Mg2Ti3N5 (R-3m) / r²SCAN / net moment 0.0 μB per atom
Na3WSb3Te2O18 (P3) / r2SCAN+rVV10 / net moment 0.0 μB per atom
(SF₃)(BF₄) (P2₁3) / rev-vdW-DF2 / net moment 0.0 μB per atom
CsY4BiTe4 (R3m) / r²SCAN / net moment 0.0 μB per atom
La₂CuScO₆ (P2₁/c) / r2SCAN+U / net moment 0.0 μB per atom
Zn2FeWO6 (P1) / r2SCAN+U / net moment 0.0 μB per atom
TlSbO₃ (P6₃22) / r2SCAN+rVV10 / net moment 0.0 μB per atom
Nb₄C₃N (Pm3̄m) / r²SCAN / net moment 0.0 μB per atom
Pr3Yb3(BO3)5 (P63mc) / HSE06 (remark: 4f moments left out) / net moment 0.0 μB per atom
Cs₂PbGe (R3) / r²SCAN / net moment 0.0 μB per atom
Cu2AuVSe4 (P31) / r²SCAN / net moment 0.0 μB per atom
Zr3TiO8 (I-42m) / HSE06 / net moment 0.0 μB per atom
ZrW₃O₈ (Pm3̄m) / r2SCAN+U / net moment 0.5 μB per atom
Zr2TaBeB5 (P3m1) / r²SCAN / net moment 0.0 μB per atom
LiInSn₂ (P4/mmm) / r²SCAN / net moment 0.0 μB per atom
CuFe₂S₃ (Cmc2₁) / r²SCAN / net moment 0.0 μB per atom